## clean TiN (100) facet, reaction [C2H5O]* + MoCl5 → Cl* + [C2H5O]MoCl4 at a full inhibitor layer of ethanol (bound by EtOH → C2H5O* + ½ H2; 6.7 per nm²), 1.78 nm² cell
r²SCAN+rVV10 results
remark: not checked against measurements; from a constrained structure, not a true saddle
transition-state energy (relative to the separated reactants): 0.07 eV